First-principles data

We ran DFT-r2SCAN on rhombohedral Sn<sub>4</sub>PtRh<sub>2</sub> (space group R-3m, no. 166) and found that its electron occupation of the 4d subshell per rhodium atom is 8.5, its occupied Rh 4d band center relative to the Fermi level is -2.56 eV, its electron occupation of the 5d subshell per platinum atom is 9.0, its occupied Pt 5d band center relative to the Fermi level is -3.55 eV, its electron occupation of the 5s subshell per tin atom is 1.4 and its occupied Sn 5s band center relative to the Fermi level is -7.63 eV.
When orthorhombic SrFe<sub>3</sub>P<sub>3</sub>O<sub>12</sub> (space group Imma, no. 74) is calculated with r²SCAN+U, the electron occupation of the 3d subshell per iron atom is 6.0, the Fe 3d-band center vs. VBM (occupied states) is -4.49 eV, the electron occupation of the 3p subshell per phosphorus atom is 1.0, the P 3p-band center vs. VBM (occupied states) is -6.84 eV, the electron occupation of the 2p subshell per oxygen atom is 5.1 and the O 2p-band center vs. VBM (occupied states) is -4.67 eV.
When La3RhPd2In2Sn (space group Amm2) is calculated with DFT-r2SCAN, the electron occupation of the 5s subshell per tin atom is 1.3, the occupied Sn 5s band center relative to the Fermi level is -7.56 eV, the electron occupation of the 5p subshell per tin atom is 2.7 and the occupied Sn 5p band center relative to the Fermi level is -2.50 eV.
We ran DFT-r2SCAN on cubic In<sub>3</sub>RuSc (space group Pm-3m, no. 221) and found that its electron occupation of the 3d subshell per scandium atom is 2.0, its occupied Sc 3d band center relative to the Fermi level is -2.01 eV, its electron occupation of the 4d subshell per ruthenium atom is 7.6, its occupied Ru 4d band center relative to the Fermi level is -1.89 eV, its electron occupation of the 5s subshell per indium atom is 1.0 and its occupied In 5s band center relative to the Fermi level is -6.22 eV.
We ran DFT-r2SCAN on triclinic Ga<sub>3</sub>IrBa (space group P-1, no. 2) and found that its electron occupation of the 5p subshell per barium atom is 5.9, its occupied Ba 5p band center relative to the Fermi level is -14.08 eV, its electron occupation of the 5d subshell per iridium atom is 8.1, its occupied Ir 5d band center relative to the Fermi level is -3.18 eV, its electron occupation of the 4s subshell per gallium atom is 1.2 and its occupied Ga 4s band center relative to the Fermi level is -6.56 eV.
We ran DFT-r2SCAN on Sc5Ge2As (space group I4/mcm) and found that its electron occupation of the 4s subshell per arsenic atom is 1.6, its occupied As 4s band center relative to the Fermi level is -11.51 eV, its electron occupation of the 4p subshell per arsenic atom is 4.1 and its occupied As 4p band center relative to the Fermi level is -3.56 eV.
When trigonal Tl<sub>4</sub>Rb<sub>2</sub>O<sub>7</sub> (space group P-31m, no. 162) is calculated with DFT-r2SCAN, the electron occupation of the 4p subshell per rubidium atom is 5.9, the Rb 4p-band center vs. VBM (occupied states) is -9.81 eV, the electron occupation of the 6s subshell per thallium atom is 0.8, the Tl 6s-band center vs. VBM (occupied states) is -4.94 eV, the electron occupation of the 6p subshell per thallium atom is 0.8 and the Tl 6p-band center vs. VBM (occupied states) is -2.54 eV.
We ran r²SCAN+rVV10 on orthorhombic acetic acid (C<sub>2</sub>H<sub>4</sub>O<sub>2</sub>) and found that its electron occupation of the 2p subshell per carbon atom is 2.5, its C 2p-band center vs. VBM (occupied states) is -4.15 eV, its electron occupation of the 1s subshell per hydrogen atom is 0.6, its H 1s-band center vs. VBM (occupied states) is -4.42 eV, its electron occupation of the 2p subshell per oxygen atom is 4.6 and its O 2p-band center vs. VBM (occupied states) is -3.15 eV.
When tetragonal MoTi<sub>2</sub> (space group I4/mmm, no. 139) is calculated with DFT-r2SCAN, the electron occupation of the 3d subshell per titanium atom is 2.8, the occupied Ti 3d band center relative to the Fermi level is -1.38 eV, the electron occupation of the 4d subshell per molybdenum atom is 5.6 and the occupied Mo 4d band center relative to the Fermi level is -1.77 eV.
When monoclinic Y<sub>2</sub>SrSi<sub>2</sub>S<sub>8</sub> (space group Cc, no. 9) is calculated with DFT-r2SCAN, the electron occupation of the 4d subshell per yttrium atom is 1.6, the electron occupation of the 3p subshell per silicon atom is 2.2, the electron occupation of the 3p subshell per sulfur atom is 4.8 and the S 3p-band center vs. VBM (occupied states) is -2.11 eV.
We ran DFT-r2SCAN on Sc2CoPt (space group P4/mmm) and found that its electron occupation of the 3d subshell per scandium atom is 1.9, its occupied Sc 3d band center relative to the Fermi level is -2.36 eV, its electron occupation of the 3d subshell per cobalt atom is 7.9, its occupied Co 3d band center relative to the Fermi level is -2.04 eV, its electron occupation of the 5d subshell per platinum atom is 9.0 and its occupied Pt 5d band center relative to the Fermi level is -3.82 eV.
When Lu5Ga3 (space group P63/mcm) is calculated with DFT-r2SCAN, the electron occupation of the 5d subshell per lutetium atom is 2.0, the occupied Lu 5d band center relative to the Fermi level is -1.63 eV, the electron occupation of the 4f subshell per lutetium atom is 14, the occupied Lu 4f band center relative to the Fermi level is -4.81 eV, the electron occupation of the 4s subshell per gallium atom is 1.1 and the occupied Ga 4s band center relative to the Fermi level is -6.06 eV.
We ran r²SCAN+rVV10 on triclinic C<sub>15</sub>H<sub>12</sub>CrN<sub>2</sub>O<sub>2</sub>S<sub>2</sub> (space group P-1, no. 2) and found that its electron occupation of the 2p subshell per nitrogen atom is 3.5, its N 2p-band center vs. VBM (occupied states) is -3.74 eV, its electron occupation of the 1s subshell per hydrogen atom is 0.7, its H 1s-band center vs. VBM (occupied states) is -6.19 eV, its electron occupation of the 3d subshell per chromium atom is 5.2 and its Cr 3d-band center vs. VBM (occupied states) is -1.42 eV.
We ran r²SCAN+rVV10 on tetragonal SnNaSbBr<sub>6</sub> (space group P4<sub>2</sub>nm, no. 102) and found that its electron occupation of the 4p subshell per bromine atom is 5.4 and its Br 4p-band center vs. VBM (occupied states) is -2.56 eV.
When tetragonal Al<sub>2</sub>Cu<sub>4</sub>VMg (space group P4/mmm, no. 123) is calculated with DFT-r2SCAN, the electron occupation of the 3d subshell per vanadium atom is 4.0, the occupied V 3d band center relative to the Fermi level is -1.96 eV, the electron occupation of the 3d subshell per copper atom is 9.7, the occupied Cu 3d band center relative to the Fermi level is -3.86 eV, the electron occupation of the 3p subshell per aluminum atom is 3.1 and the occupied Al 3p band center relative to the Fermi level is -3.65 eV.
We ran DFT-r2SCAN on hexagonal Zn<sub>4</sub>PtSc (space group P6/mmm, no. 191) and found that its electron occupation of the 3d subshell per scandium atom is 2.3, its occupied Sc 3d band center relative to the Fermi level is -2.07 eV, its electron occupation of the 5d subshell per platinum atom is 9.2, its occupied Pt 5d band center relative to the Fermi level is -3.63 eV, its electron occupation of the 3d subshell per zinc atom is 10 and its occupied Zn 3d band center relative to the Fermi level is -7.65 eV.
We ran r²SCAN+rVV10 on monoclinic La<sub>4</sub>GeBiTe<sub>2</sub> (space group P2/m, no. 10) and found that its electron occupation of the 5d subshell per lanthanum atom is 2.0, its electron occupation of the 4f subshell per lanthanum atom is 0.2, its occupied La 4f band center relative to the Fermi level is -1.88 eV, its electron occupation of the 4s subshell per germanium atom is 1.4, its occupied Ge 4s band center relative to the Fermi level is -7.65 eV and its electron occupation of the 4p subshell per germanium atom is 3.1.
When tetragonal Al<sub>2</sub>InY (space group P4/mmm, no. 123) is calculated with DFT-r2SCAN, the electron occupation of the 4d subshell per yttrium atom is 2.6, the occupied Y 4d band center relative to the Fermi level is -2.44 eV, the electron occupation of the 5s subshell per indium atom is 1.0, the occupied In 5s band center relative to the Fermi level is -6.16 eV, the electron occupation of the 5p subshell per indium atom is 2.0 and the occupied In 5p band center relative to the Fermi level is -3.41 eV.
When monoclinic AlAu<sub>2</sub>Ba<sub>2</sub> (space group C2/m, no. 12) is calculated with DFT-r2SCAN, the electron occupation of the 5p subshell per barium atom is 6.0, the occupied Ba 5p band center relative to the Fermi level is -14.22 eV, the electron occupation of the 5d subshell per gold atom is 9.8, the occupied Au 5d band center relative to the Fermi level is -4.82 eV, the electron occupation of the 3p subshell per aluminum atom is 2.7 and the occupied Al 3p band center relative to the Fermi level is -2.61 eV.
We ran DFT-r2SCAN on SrNiSnAs (space group Cmcm) and found that its electron occupation of the 3d subshell per nickel atom is 9.0, its occupied Ni 3d band center relative to the Fermi level is -1.97 eV, its electron occupation of the 5s subshell per tin atom is 1.5, its occupied Sn 5s band center relative to the Fermi level is -7.71 eV, its electron occupation of the 5p subshell per tin atom is 3.1 and its occupied Sn 5p band center relative to the Fermi level is -3.14 eV.
We ran r²SCAN+rVV10 on orthorhombic C<sub>2</sub>H<sub>8</sub>N<sub>6</sub>O<sub>2</sub> (space group Pna2<sub>1</sub>, no. 33) and found that its electron occupation of the 2p subshell per carbon atom is 1.6, its C 2p-band center vs. VBM (occupied states) is -6.17 eV, its electron occupation of the 1s subshell per hydrogen atom is 0.5, its H 1s-band center vs. VBM (occupied states) is -6.98 eV, its electron occupation of the 2p subshell per oxygen atom is 4.7 and its O 2p-band center vs. VBM (occupied states) is -2.90 eV.
We ran r²SCAN+rVV10 on tetragonal Bi<sub>3</sub>Sr<sub>5</sub>O (space group I4/mcm, no. 140) and found that its electron occupation of the 6s subshell per bismuth atom is 1.8, its Bi 6s-band center vs. VBM (occupied states) is -10.18 eV, its electron occupation of the 6p subshell per bismuth atom is 4.7, its Bi 6p-band center vs. VBM (occupied states) is -1.61 eV, its electron occupation of the 2p subshell per oxygen atom is 5.4 and its O 2p-band center vs. VBM (occupied states) is -3.51 eV.
When monoclinic bismuth zirconate (space group P2<sub>1</sub>, no. 4) is calculated with DFT-r2SCAN, the electron occupation of the 6s subshell per bismuth atom is 1.8, the Bi 6s-band center vs. VBM (occupied states) is -7.95 eV, the electron occupation of the 6p subshell per bismuth atom is 1.3, the Bi 6p-band center vs. VBM (occupied states) is -3.51 eV, the electron occupation of the 4d subshell per zirconium atom is 1.7 and the Zr 4d-band center vs. VBM (occupied states) is -3.24 eV.
When ScPdAl4 (space group Cmcm) is calculated with DFT-r2SCAN, the electron occupation of the 3d subshell per scandium atom is 1.9, the occupied Sc 3d band center relative to the Fermi level is -1.89 eV, the electron occupation of the 4d subshell per palladium atom is 9.3, the occupied Pd 4d band center relative to the Fermi level is -4.71 eV, the electron occupation of the 3p subshell per aluminum atom is 2.2 and the occupied Al 3p band center relative to the Fermi level is -3.62 eV.